Simulation summary

crystal, symmetry, system, theory, remark, result
TiNbPd2Si2, "Pmn21, no. 31", "As_Si (next to 2 Nb, 4 Pd and 3 Ti), x_As = 12.5%", WC, "doubtful: the average over energy may be far from the value at the Fermi level itself, and can even change the other way", density of states N(E) averaged over approximately EF ± 0.4 eV 0.592 states/eV per atom
Zr4InGeN2, "P-6m2, no. 187", "neutral N_i, supercell size: 32 atoms", r²SCAN+SOC, -, density of states N(E) averaged over approximately EF ± 0.4 eV 0.399 states/eV per atom
ZrV6Sn4, "C2/m, no. 12", "neutral v_Sn (12-fold site), supercell size: 33 atoms", SCAN+rVV10, -, density of states N(E) averaged over approximately EF ± 0.4 eV 0.657 states/eV per atom
Co5Pt7, "Cm, no. 8", "Fe_Co (site 4 of 5), 1 out of 15", HSE06, -, density of states N(E) averaged over approximately EF ± 0.4 eV 0.370 states/eV per atom; near-EF spin polarization -17.66 %; total spin moment per cell 39.84 μB; largest local magnetic moment (spin contribution) 3.547 μB
CaYPt2, "P4/mmm, no. 123", "neutral Ca_Y, supercell size: 32 atoms", BEEF-vdW, -, density of states N(E) averaged over approximately EF ± 0.4 eV 0.411 states/eV per atom
Mg2ScCu, C2/m, -, r²SCAN+D3(BJ), -, density of states N(E) averaged over approximately EF ± 0.4 eV 0.630 states/eV per atom
Rh4ZnGe2, P4/mmm, "neutral Zn vacancy, 28-atom cell", HSE06, -, density of states N(E) averaged over approximately EF ± 0.4 eV 0.331 states/eV per atom
Ti2AlN, "P63/mmc, no. 194", -, N12, -, density of states N(E) averaged over approximately EF ± 0.4 eV 0.469 states/eV per atom